With DFT (LDA), we obtain for wurtzite AlN alloyed with Zn and Hf at 25% and 25% of the cation sites, respectively (stress-free, one quasi-random Al24Zn12Hf12N48 cell, single domain) (remark: the same calculation in r2SCAN+rVV10 missed its lab check) a piezoelectric modulus d33 of 31.5 pm/V, a piezoelectric modulus d31 of -11.2 pm/V, a piezoelectric modulus d15 of -3.6 pm/V and a piezoelectric strain coefficient d33,f of a laterally clamped film, along c of 16.11 pm/V.
With DFT-PBEsol, we obtain for wurtzite AlN alloyed with Ca and Ta at 25% and 12.5% of the cation sites, respectively (stress-free, one quasi-random Al30Ca12Ta6N48 cell, single domain) (remark: the same calculation in r2SCAN+rVV10 missed its lab check) a piezoelectric modulus d33 of 31.4 pm/V, a piezoelectric modulus d31 of -9.8 pm/V, a piezoelectric modulus d15 of -4.7 pm/V and a piezoelectric strain coefficient d33,f of a laterally clamped film, along c of 17.53 pm/V.
With DFT (LDA), we obtain for Si-substituted wurtzite GaN (cation-site fraction 12.5%) with compensating cation vacancies (cation-site fraction 4.17%) (stress-free, one quasi-random Ga40Si6N48 cell, single domain) (remark: the same calculation in r2SCAN+rVV10 missed its lab check) a piezoelectric modulus d33 of 3.0 pm/V, a piezoelectric modulus d31 of -1.5 pm/V, a piezoelectric modulus d15 of -3.4 pm/V and a piezoelectric strain coefficient d33,f of a laterally clamped film, along c of 2.25 pm/V.
Calculations on polar o-HfO2 co-doped on the cation sublattice with La (3.12%) and Ta (3.12%) (stress-free, one quasi-random Hf30LaTaO64 cell, single domain, axis 1 the long one and 3 along the polarization as counted from fluorite) with DFT-HSE06 (remark: not checked against measurements) yield a piezoelectric modulus d33 of -1.8 pm/V, a piezoelectric modulus d31 of -5.1 pm/V, a piezoelectric modulus d32 of -1.2 pm/V, a piezoelectric modulus d15 of -3.9 pm/V, a piezoelectric modulus d24 of 5.8 pm/V and a piezoelectric strain coefficient d33,f of a laterally clamped film, along c of -3.52 pm/V.
With DFT-r2SCAN, we obtain for polar o-Hf0.5Zr0.5O2 with 9.38% of the cations replaced by Ni and 4.69% of the O sites left vacant as compensation (stress-free, one quasi-random Zr15Hf14Ni3O61 cell, single domain, axis 1 the long one and 3 along the polarization as counted from fluorite) (remark: not checked against measurements) a piezoelectric modulus d33 of -1.6 pm/V, a piezoelectric modulus d31 of -0.3 pm/V, a piezoelectric modulus d32 of -1.7 pm/V, a piezoelectric modulus d15 of 0.5 pm/V, a piezoelectric modulus d24 of 16.3 pm/V and a piezoelectric strain coefficient d33,f of a laterally clamped film, along c of -2.32 pm/V.
Calculations on wurtzite AlN alloyed with Sr and Zr at 8.33% and 8.33% of the cation sites, respectively (stress-free, one quasi-random Al40Sr4Zr4N48 cell, single domain) with DFT-r2SCAN (remark: the same calculation in r2SCAN+rVV10 missed its lab check) yield a piezoelectric modulus d33 of 7.1 pm/V, a piezoelectric modulus d31 of -3.0 pm/V, a piezoelectric modulus d15 of -4.0 pm/V and a piezoelectric strain coefficient d33,f of a laterally clamped film, along c of 4.83 pm/V.
Calculations on wurtzite AlN with Sc on 41.7% of the cation sites, with the dopants filling whole columns along c (stress-free, Al28Sc20N48 cell, single domain) with DFT-r2SCAN yield a piezoelectric modulus d33 of 29.9 pm/V, a piezoelectric modulus d31 of -10.4 pm/V, a piezoelectric modulus d15 of -2.0 pm/V and a piezoelectric strain coefficient d33,f of a laterally clamped film, along c of 15.16 pm/V.
With DFT-PBEsol, we obtain for wurtzite AlN doped with 16.7% In on the cation sites, with the dopants aligned in continuous columns along the c axis (stress-free, Al40In8N48 cell, single domain) (remark: the same calculation in r2SCAN+rVV10 missed its lab check) a piezoelectric modulus d33 of 5.9 pm/V, a piezoelectric modulus d31 of -2.6 pm/V, a piezoelectric modulus d15 of -3.8 pm/V and a piezoelectric strain coefficient d33,f of a laterally clamped film, along c of 4.33 pm/V.
Calculations on wurtzite AlN alloyed with Be and Ge at 12.5% and 12.5% of the cation sites, respectively (stress-free, one quasi-random Al36Be6Ge6N48 cell, single domain) with DFT-HSE06 (remark: the same calculation in r2SCAN+rVV10 missed its lab check) yield a piezoelectric modulus d33 of 4.5 pm/V, a piezoelectric modulus d31 of -1.8 pm/V, a piezoelectric modulus d15 of -2.3 pm/V and a piezoelectric strain coefficient d33,f of a laterally clamped film, along c of 3.44 pm/V.
Calculations on wurtzite GaN with Be on 2.08% of the cation sites and O on 2.08% of the anion sites (stress-free, one quasi-random Ga47BeN47O cell, single domain) with DFT-PBEsol (remark: the same calculation in r2SCAN+rVV10 missed its lab check) yield a piezoelectric modulus d33 of 2.7 pm/V, a piezoelectric modulus d31 of -1.3 pm/V, a piezoelectric modulus d15 of -2.7 pm/V and a piezoelectric strain coefficient d33,f of a laterally clamped film, along c of 2.04 pm/V.
With DFT-r2SCAN, we obtain for orthorhombic Pca2_1 ZrO2 doped with Ge on 6.25% of the cation sites, with uncompensated vacancies on 3.12% of the O sites (stress-free, one quasi-random Zr30Ge2O62 cell, single domain, axis 1 the long one and 3 along the polarization as counted from fluorite) (remark: not checked against measurements; functionals disagree widely) a piezoelectric modulus d33 of -2.3 pm/V and a piezoelectric strain coefficient d33,f of a laterally clamped film, along c of -4.58 pm/V.
With DFT-HSE06, we obtain for polar o-HfO2 with 6.25% of the cations replaced by B and 1.56% of the O sites left vacant as compensation (stress-free, one quasi-random Hf30B2O63 cell, single domain, axis 1 the long one and 3 along the polarization as counted from fluorite) (remark: not checked against measurements) a piezoelectric modulus d33 of -1.6 pm/V, a piezoelectric modulus d31 of -4.3 pm/V, a piezoelectric modulus d32 of -1.9 pm/V, a piezoelectric modulus d15 of -2.9 pm/V, a piezoelectric modulus d24 of 4.4 pm/V and a piezoelectric strain coefficient d33,f of a laterally clamped film, along c of -3.18 pm/V.
Calculations on orthorhombic Pca2_1 HfO2 with Al and Sc on 6.25% and 6.25% of the cation sites and compensating V_O on 3.12% of the O sites (stress-free, one quasi-random Hf28Al2Sc2O62 cell, single domain, axis 1 the long one and 3 along the polarization as counted from fluorite) with r2SCAN+rVV10 (remark: not checked against measurements; uncertain, as one strain is very soft; functionals disagree widely) yield a piezoelectric modulus d33 of 5.9 pm/V.
Calculations on orthorhombic Pca2_1 HfO2 with Gd and Ti on 6.25% and 3.12% of the cation sites and compensating V_O on 1.56% of the O sites (stress-free, one quasi-random Hf29Gd2TiO63 cell, single domain, axis 1 the long one and 3 along the polarization as counted from fluorite) with DFT-PBEsol (remark: not checked against measurements) yield a piezoelectric modulus d33 of -1.5 pm/V, a piezoelectric modulus d31 of -2.8 pm/V, a piezoelectric modulus d32 of -1.8 pm/V, a piezoelectric modulus d15 of -2.1 pm/V, a piezoelectric modulus d24 of 9.0 pm/V and a piezoelectric strain coefficient d33,f of a laterally clamped film, along c of -3.03 pm/V.
With DFT-r2SCAN, we obtain for orthorhombic Pca2_1 Hf0.5Zr0.5O2 with La and Ga on 3.12% and 3.12% of the cation sites and compensating V_O on 1.56% of the O sites (stress-free, one quasi-random Hf15Zr15LaGaO63 cell, single domain, axis 1 the long one and 3 along the polarization as counted from fluorite) (remark: not checked against measurements) a piezoelectric modulus d33 of -2.3 pm/V, a piezoelectric modulus d31 of -3.0 pm/V, a piezoelectric modulus d32 of -3.0 pm/V, a piezoelectric modulus d15 of -2.8 pm/V, a piezoelectric modulus d24 of 6.2 pm/V and a piezoelectric strain coefficient d33,f of a laterally clamped film, along c of -4.09 pm/V.
With DFT-r2SCAN, we obtain for wurtzite GaN doped with 25% Fe on the cation sites (stress-free, one quasi-random Ga36Fe12N48 cell, single domain) (remark: the same calculation in r2SCAN+rVV10 missed its lab check; the gap is narrow, which makes responses unsure; an electronic state is unsure) a piezoelectric modulus d33 of 3.1 pm/V, a piezoelectric modulus d31 of -1.6 pm/V, a piezoelectric modulus d15 of -2.5 pm/V and a piezoelectric strain coefficient d33,f of a laterally clamped film, along c of 2.12 pm/V.
Calculations on orthorhombic Pca2_1 HfO2 with Al and Gd on 3.12% and 3.12% of the cation sites and compensating V_O on 1.56% of the O sites (stress-free, one quasi-random Hf30AlGdO63 cell, single domain, axis 1 the long one and 3 along the polarization as counted from fluorite) with DFT-HSE06 (remark: not checked against measurements) yield a piezoelectric modulus d33 of -1.9 pm/V, a piezoelectric modulus d31 of -5.5 pm/V, a piezoelectric modulus d32 of -1.1 pm/V, a piezoelectric modulus d15 of -4.6 pm/V, a piezoelectric modulus d24 of 6.6 pm/V and a piezoelectric strain coefficient d33,f of a laterally clamped film, along c of -3.49 pm/V.
Calculations on polar orthorhombic (Pca21) HfO2 with Ce on 12.5% of the cation sites, with the dopants clustered on neighbouring sites (stress-free, Hf28Ce4O64 cell, single domain, axis 1 the long one and 3 along the polarization as counted from fluorite) with DFT-HSE06 (remark: not checked against measurements) yield a piezoelectric modulus d33 of -1.9 pm/V, a piezoelectric modulus d31 of -4.2 pm/V, a piezoelectric modulus d32 of -1.4 pm/V, a piezoelectric modulus d15 of -3.4 pm/V, a piezoelectric modulus d24 of 5.6 pm/V and a piezoelectric strain coefficient d33,f of a laterally clamped film, along c of -3.53 pm/V.
With r2SCAN+rVV10, we obtain for polar o-Hf0.5Zr0.5O2 with 3.12% of the cations replaced by Sr and 1.56% of the O sites left vacant as compensation (stress-free, one quasi-random Zr16Hf15SrO63 cell, single domain, axis 1 the long one and 3 along the polarization as counted from fluorite) (remark: not checked against measurements) a piezoelectric modulus d33 of -2.4 pm/V, a piezoelectric modulus d31 of -2.0 pm/V, a piezoelectric modulus d32 of -3.1 pm/V, a piezoelectric modulus d15 of -2.7 pm/V, a piezoelectric modulus d24 of 6.8 pm/V and a piezoelectric strain coefficient d33,f of a laterally clamped film, along c of -4.02 pm/V.
Calculations on orthorhombic Pca2_1 HfO2 with Y and Sc on 6.25% and 6.25% of the cation sites and compensating V_O on 3.12% of the O sites (stress-free, one quasi-random Hf28Y2Sc2O62 cell, single domain, axis 1 the long one and 3 along the polarization as counted from fluorite) with DFT-HSE06 (remark: not checked against measurements) yield a piezoelectric modulus d33 of -1.2 pm/V, a piezoelectric modulus d31 of -2.2 pm/V, a piezoelectric modulus d32 of -1.8 pm/V, a piezoelectric modulus d15 of -1.5 pm/V, a piezoelectric modulus d24 of 6.2 pm/V and a piezoelectric strain coefficient d33,f of a laterally clamped film, along c of -2.33 pm/V.
Calculations on wurtzite Zn0.67Mg0.33O with Y on 8.33% of the cation sites and compensating vacancies on 4.17% of the cation sites (stress-free, one quasi-random Zn26Mg16Y4O48 cell, single domain) with r2SCAN+rVV10 (remark: this method missed its lab check) yield a piezoelectric modulus d33 of 23.3 pm/V, a piezoelectric modulus d31 of -10.7 pm/V, a piezoelectric modulus d15 of -14.0 pm/V and a piezoelectric strain coefficient d33,f of a laterally clamped film, along c of 9.89 pm/V.
With r2SCAN+rVV10, we obtain for wurtzite Zn0.67Mg0.33O doped with 4.17% Ca on the cation sites (stress-free, one quasi-random Zn30Mg16Ca2O48 cell, single domain) (remark: this method missed its lab check) a piezoelectric modulus d33 of 19.2 pm/V, a piezoelectric modulus d31 of -8.5 pm/V, a piezoelectric modulus d15 of -11.2 pm/V and a piezoelectric strain coefficient d33,f of a laterally clamped film, along c of 8.78 pm/V.
With DFT (LDA), we obtain for wurtzite GaN alloyed with Sr and Ge at 12.5% and 12.5% of the cation sites, respectively (stress-free, one quasi-random Ga36Sr6Ge6N48 cell, single domain) (remark: the same calculation in r2SCAN+rVV10 missed its lab check) a piezoelectric modulus d33 of 3.9 pm/V, a piezoelectric modulus d31 of -1.8 pm/V, a piezoelectric modulus d15 of -4.7 pm/V and a piezoelectric strain coefficient d33,f of a laterally clamped film, along c of 2.65 pm/V.
Calculations on wurtzite AlN with Sc on 50% of the cation sites, with the dopants filling whole columns along c (stress-free, Al24Sc24N48 cell, single domain) with DFT-r2SCAN (remark: uncertain, as one strain is very soft; functionals disagree widely) yield a piezoelectric modulus d33 of 62.4 pm/V.